According to GGA-PBE, hexagonal yttrium oxysulfide (112̄0) (5.7-Å-thick slab) has an electron affinity of 2.2 eV. At the r²SCAN+SOC level, ordered In₀.₅Ga₀.₅Te (112̄0) (R3̄m) (4.2-Å-thick slab) shows an electron affinity of 4.7 eV. At the revPBE+D3(BJ) level, the (110) surface of zinc-blende AlAs (F-43m) (8.0 Å film) shows an electron affinity of 4.2 eV. As measured, AlAs (zincblende, F-43m) has an electron affinity of 3.5 eV (298 K). At the GGA-PBEsol level, a two-dimensional structure of ordered PtS₀.₂₅Se₁.₇₅ (Pm) (1-layer) (remark: doubtful) shows an electron affinity of 4.3 eV. According to HSE06@PBE, the (11-20) surface of wurtzite GaP (P63mc) (5.8 Å film) has an electron affinity of 4.3 eV. Experimentally, GaP (F-43m) has an electron affinity of 4 eV (300 K). At the HSE level, a two-dimensional structure of ordered ZrTe₀.₅Se₁.₅ (remark: doubtful: the step to a band edge, which was taken from another method's bands, may not hold here) shows an electron affinity of 4.9 eV. According to GGA-PBE, β-gallium(III) selenide (010) (Cc) (11.7-Å-thick slab) has an electron affinity of 4.0 eV. At the GGA-PBE level, the (010) surface of Ga3AlN4 (Cm) (6.4 Å film) shows an electron affinity of 3.9 eV. At the revPBE level, a sheet of CrCl3 shows an electron affinity of 4.7 eV. At the RPBE+D3 level, a two-dimensional structure of 4H-tin disulfide (P6₃mc) (1-layer) shows an electron affinity of 5.0 eV. Experimentally, SnS2 (P-3m1) has an electron affinity of 4.16 eV (single crystal, 300 K, slight surface contamination, possible band bending, XPS and IPES). According to r²SCAN+rVV10, molybdenum dioxide (001) (Fd3̄m) (8.1-Å-thick slab) has an electron affinity of 4.2 eV. According to GGA-PBE, the (112̄0) face of cadmium manganese telluride CdMnTe₂ (R3m) (9.2-Å-thick slab) (remark: not the ground state) has an electron affinity of 4.3 eV. According to WC, SnSi₂Ge₃ (112̄0) (P3m1) (8.0 Å thick hydrogen-passivated film) has an electron affinity of 3.2 eV. At the GGA-PBE level, the (101̄0) face of cerium zirconium oxide Ce₂ZrO₆ (P3̄m1) (13.2-Å-thick slab) shows an electron affinity of 3.6 eV. According to GGA-PBEsol, NbNO (110) (I4₁md) (7.0-Å-thick slab) has an electron affinity of 4.6 eV. At the WC level, the (100) surface of AgAuS (Cmcm) (8.9 Å film) shows an electron affinity of 4.3 eV. At the rev-vdW-DF2 level, a two-dimensional structure of ordered Sn₀.₇₅Ge₀.₂₅O (I4mm) (2L) (remark: doubtful) shows an electron affinity of 3.4 eV. At the HSE06@PBE level, a two-dimensional structure of ordered GeS₀.₅Se₀.₅ (Pmc2₁) (1-layer) shows an electron affinity of 3.1 eV. According to r²SCAN+D3(BJ)-ATM, ordered In₀.₅Sc₀.₅N (010) (Cm) (7.1-Å-thick slab) has an electron affinity of 3.0 eV. According to rSCAN, the (110) surface of antifluorite Li2S (Fm-3m) (4.0 Å film) has an electron affinity of 1.7 eV. According to PBE+D4, zinc-blende cadmium selenide (110) (F4̄3m) (12.9-Å-thick slab) has an electron affinity of 4.5 eV. In the lab, CdSe (wurtzite, P63mc) shows an electron affinity of 4.95 eV (300 K). At the TPSS level, the (11-20) surface of Sn2GeSeTe2 (P3m1) (8.5 Å film) shows an electron affinity of 3.9 eV. At the GGA-PBE level, zinc-blende gallium bismuthide (110) (9.0-Å-thick slab) shows an electron affinity of 3.9 eV. At the GGA-PBE level, a (001) slab of tin dioxide (approximately 8 Å thick) shows an electron affinity of 6.5 eV. At the GGA-PBE level, B₃N₂P (112̄0) (P3m1) (5.5-Å-thick slab) shows an electron affinity of 4.0 eV. At the GGA-PBE level, a two-dimensional structure of cobalt chloride shows an electron affinity of 5.7 eV. At the vdW-DF level, the (110) face of hafnium tin sulfide HfSnS₄ (Imma) (7.7-Å-thick slab) shows an electron affinity of 5.2 eV. At the GGA-PBE level, tantalum pentoxide (010) (Cmmm) (19.5-Å-thick slab) shows an electron affinity of 4.6 eV. Experiment gives Ta2O5 (phase not stated) an electron affinity of 3.3 eV. According to LDA, the (010) face of sodium lithium carbide Na₅LiC₆ (Imm2) (12.1-Å-thick slab) has an electron affinity of 1.6 eV. According to LDA, rutile germanium dioxide (100) (P4₂/mnm) (11.2-Å-thick slab) has an electron affinity of 6.2 eV. At the GGA-PBE level, a (112̄0) slab of cadmium sulfide (about 8 Å thick, with selenium in place of the outermost sulfur) shows an electron affinity of 4.2 eV. At the HSE level, chalcopyrite copper gallium diselenide (110) (7.9-Å-thick slab) shows an electron affinity of 3.7 eV. Experimentally, CuGaSe2 (I-42d) has an electron affinity of 4 eV.